Calculated properties

crystal, case, method, remark, result
Al(CH3CH(CH2)CH3)2(Me-amd) adsorbed on Al/Co-terminated CoAl(110), "Me-amd: N,N'-dimethylacetamidinate", optB88-vdW//rev-vdW-DF2, the same calculation in rev-vdW-DF2 missed its lab check; the program warned about an electronic state, "binding energy to the surface (negative if bound) -2.16 eV; formation energy ΔEf with respect to solid aluminum and gaseous CH₄, NH₃ and H₂ 5.94 eV"
imidazole adsorbed on amorphous HfO2 with 6.7 OH per nm², "coverage 0.84 per nm², intact", RPBE-D3//r2SCAN+rVV10, "not checked against measurements; one small patch, and a learned potential made the glass", ΔE_ads (negative means binding) -1.36 eV
"MeOH adsorbed on Si0.5Ge0.5(100)-(2×1), with one Cl on each dimer atom", "coverage 0.82 × 10¹⁴ cm⁻², molecular state", ωB97M-V//r2SCAN+rVV10, not checked against measurements; one random arrangement of the alloy, ΔE_ads (negative means binding) -0.39 eV
"AlMe3 adsorbed on hydroxylated α-Al2O3(0001), with 5.1 terminal OH and 5.1 bridging OH per nm²", "coverage 0.73 per nm², intact", RPBE-D3//r2SCAN+rVV10, "not checked against measurements; counts from the monomer, though the vapour can be largely dimers", ΔE_ads (negative means binding) -1.19 eV
Ta(NMe2)5 adsorbed on bare bixbyite In2O3(111), "coverage 0.56 × 10¹⁴ cm⁻², molecular state", ωB97M-V//r2SCAN+rVV10, "not checked against measurements; partly dissociated, with a bond stretched by over 18%", ΔE_ads (negative means binding) -2.39 eV
"EtOH adsorbed on Si(100)-(2×1), with one F on each dimer atom", "coverage 0.85 per nm², intact", RPBE-D3//r2SCAN+rVV10, not checked against measurements, ΔE_ads (negative means binding) -0.45 eV
AlMe3 adsorbed on bare In0.5Ga0.5As(110), "coverage 0.69 per nm², intact", RPA@PBEsol//r2SCAN+rVV10, "not checked against measurements; the alloy is an ordered stand-in; counts from the monomer, though the vapour can be largely dimers", ΔE_ads (negative means binding) -1.01 eV
"Hf(NMe2)4 adsorbed on amorphous Si2N2O with 1.7 NH2, 3.4 OH and 3.4 NH per nm²", "coverage 0.85 per nm², intact", ωB97M-V//r2SCAN+rVV10, "not checked against measurements; one small patch, and a learned potential made the glass; the surface is metastable, as it has a lower form", ΔE_ads (negative means binding) -1.36 eV
SiH₄ on α-cristobalite SiO₂(101) with 4.9 single silanols per nm², "coverage 0.61 × 10¹⁴ cm⁻², molecular state", ωB97M-V//r2SCAN+rVV10, the same calculation in r2SCAN+rVV10 missed its lab check, ΔE_ads (negative means binding) -0.24 eV
AlMe2Cl adsorbed on bare monoclinic ZrO2(001), "coverage 0.93 per nm², intact", RPBE-D3//r2SCAN+rVV10, "not checked against measurements; counts from the monomer, though the vapour can be largely dimers; the surface is metastable, as it has a lower form; at best metastable, as a reacted form is lower in r2SCAN+rVV10; a bond of the surface opens", ΔE_ads (negative means binding) -2.51 eV
IrF₆ on CH₃-precovered Ir(111) (5.8 CH₃/nm²), lateral cell area: 1.03 nm², RPBE//rev-vdW-DF2, the same calculation in rev-vdW-DF2 missed its lab check on clean surfaces, "binding energy to the surface (negative if bound) -0.72 eV; change in adsorbate binding energy from the clean surface (positive = weakened, negative = strengthened) 0.49 eV"
CF₃COOH on bare TiO₂ anatase (101), "coverage 0.86 × 10¹⁴ cm⁻², molecular state", ωB97M-V//r2SCAN+rVV10, not checked against measurements, ΔE_ads (negative means binding) -1.26 eV
AlCl₃ on an initially clean (110) surface of NiAl, "coverage 1.08 × 10¹⁴ cm⁻², molecular state", r2SCAN+rVV10, "this method missed its lab check; counts from the monomer, though the vapour can be largely dimers", ΔE_ads (negative means binding) -1.82 eV
AlI₃ adsorbed on the Al-terminated θ-CuAl₂(001) surface, -, r2SCAN+rVV10//rev-vdW-DF2, "the same calculation in rev-vdW-DF2 missed its lab check; some starts fell apart, so it may be short-lived", "binding energy to the surface (negative if bound) -2.13 eV; formation energy with Al(s), HI(g) and H₂(g) as reference states -4.97 eV"
HCN* on Al/Rh-terminated RhAl(110), -, optB88-vdW//rev-vdW-DF2, the same calculation in rev-vdW-DF2 missed its lab check, "binding energy to the surface (negative if bound) -1.20 eV; energy of formation from CH₄(g), NH₃(g) and H₂(g) 1.90 eV"
further F atom added to Mo(110) with an existing F coverage of 3.6 atoms nm⁻², lateral cell area: 1.12 nm², r2SCAN+rVV10//rev-vdW-DF2, the same calculation in rev-vdW-DF2 missed its lab check on clean surfaces, "binding energy to the surface (negative if bound) -5.18 eV; change in adsorbate binding energy from the clean surface (positive = weakened, negative = strengthened) -0.04 eV"